DFT results

low-density a-InGaZnO4 model with ρ = 5.53 g·cm⁻³, In atom (with a share of the trapped electrons; neighbours O at 2.11, 2.17, 2.21 and 2.54 Å; nearest metal Zn at 2.73 Å; 1.75 Å from the defect) at an O vacancy holding one H (charge -1; as H on metal; the missing O was bonded to 3 In and 1 Ga; nearest metals Zn at 1.4 Å, In at 1.8 Å, In at 2.3 Å, Ga at 3.0 Å and Ga at 3.5 Å) | r2SCAN meta-GGA (remark: a learned potential made the glass; metals trap two of the electrons, and in HSE06 such forms are almost never as stable as charge +1; includes a lasting rearrangement of the glass) | increase in s-electron count within the atomic sphere relative to the same atom without the defect: 0.13